Calculated properties

Within PET-OMat-S (machine-learned potential), SrMgGa4 (P-6m2, #187) is found to have an average volume per atom of 21.8 Å^3/atom.